Computed values

crystal	space group	functional	remark	result
YScGa2N4	P4mm	GGA-PBEsol	without LO-TO splitting	maximum zone-center phonon frequency (no LO-TO splitting) 767 cm^-1
BaLaV2O5	P4/mmm	MACE-MPA-0 (machine-learned potential)	-	bulk modulus B 116 GPa